Computed values

[ωB97M-V/SMD//B3LYP-D4] reaction in water in which H2SO5 oxidizes the Si–C bond of Si(OH)F2-CH3 (a molecular model of an organosilicate low-k material), stepwise oxidation by 1 molar preassociated etchant with 3 added explicit waters (remark: this method missed its lab check; probably too high, as this functional overestimates saddles with a long O-O bond): electronic energy of the second transition state relative to the separated reactants (C-O forms, Si-C breaks, O-O breaks and 2 H transfers) = 112.0 kJ/mol
[ωB97M-V/SMD//B3LYP-D4] H2PO4⁻-mediated Si–N bond breaking in the SiH(OH)2-NHSiH3 cluster model of silicon nitride in water, associative pathway, 3 additional explicit waters, etchant concentration 1 mol/L (remark: this method missed its lab check; no saddle was found, so a constrained structure stands in for it): electronic energy of TS2 (Si-N bond cleavage) relative to the separated reactants = -55.6 kJ mol⁻¹